First-principles data

PBEsol predicts that the band of the scissor of CH2 bonded to two C (mixed with the bend of CH bonded to two C and Ir; C-C stretch of CH bonded to two C and Ir; 5 modes per cell) at the reacting site after the step O-H* + Ir(EtCp)(cod) → O-Ir(cod)* + EtCpH (cod = 1,5-cyclooctadiene) on SiO2(101) (α-cristobalite, 4.9 single silanols/nm²) (1.6 nm² surface cell) (remark: such values missed their lab check in r2SCAN+rVV10; another conformer than in r2SCAN+rVV10; the product may have lower forms) has a harmonic wavenumber (intensity-weighted mean) of 1414 cm-1.
PBEsol gives the band of the torsion of CH3 bonded to N (4 modes per cell) at the reacting site after the step Hf(NEtMe)4 → Hf(NEtMe)3* + NEtMe* on bare Ge(100), with buckled dimers (p(2×2)) (1.3 nm² cell) (remark: another conformer than in r2SCAN+rVV10; the product may have lower forms) a harmonic wavenumber (intensity-weighted mean) of 307 cm-1.
PBEsol gives the band of the Ga-N stretch of N bonded to two C and Ga (mixed with the antisymmetric Ga-N stretch of N bonded to three Ga and Si; one mode per cell) at the reacting site after the step SiMe3(NMe2) → SiMe3* + NMe2* on pristine GaN(10-10) (1.0 nm² surface cell) (remark: the product may have lower forms) a harmonic wavenumber of 534 cm-1.
rev-vdW-DF2 gives the band of the rock of CH3 bonded to three Ru (the higher in wavenumber of 2 such; one mode per cell) at the reacting site before the step Me* + H* → CH4 (earlier: CH4 dissociates at a bond to H) on Ru(0001) with no preadsorbed species (1.0 nm² surface cell) (remark: such values missed their lab check in r2SCAN+rVV10) a harmonic wavenumber of 517 cm-1.
r2SCAN+rVV10 predicts that the band of the Si-N stretch of NH2 bonded to Si (2 modes per cell) at the reacting site after the step N-H* + Si(nPr)Cl3 → N-Si(nPr)Cl2* + HCl on β-Si3N4(0001) functionalized with NH2 at 6.0/nm² and NH at 6.0/nm² (1.5 nm² surface cell) (remark: such values missed their lab check in r2SCAN+rVV10; the product may have lower forms) has a harmonic wavenumber (intensity-weighted mean) of 842 cm-1 and a harmonic wavenumber with D in place of H of 805 cm-1.
PBEsol at r2SCAN's lattice predicts that a pair made of a Zr-on-Al substitution and a H interstitial in wurtzite AlN (charge -1, Cs symmetry, local vibrational mode: the 3rd highest of 3) has a harmonic wavenumber of 1199 cm-1.
r2SCAN+rVV10 gives the band of the skeletal bend at Si bonded to B and three Si (mixed with the torsion of BH2 bonded to B; motion of the slab's own bonds; one mode per cell) at the reacting site after the step Si-H* + B2H6 → Si-B2H5* + H2 on (2×1)-reconstructed Si(100) surface with each dimer atom capped by a single H (1.2 nm² surface cell) (remark: the product may have lower forms) a harmonic wavenumber of 461 cm-1 and a harmonic wavenumber with D in place of H of 397 cm-1.
r²SCAN gives a pair made of a C-on-Al substitution and a La-on-Al substitution in sapphire (Al2O3) (charge -2, C1 symmetry, local vibrational mode: the highest of 2) (remark: its lab check passed, but had no case like this) a harmonic wavenumber of 1056 cm-1, a harmonic wavenumber (¹³C in place of ¹²C at the defect's C) of 1035 cm-1 and a harmonic wavenumber (¹⁸O in place of ¹⁶O at an O 1.41 Å from the defect's C) of 1037 cm-1.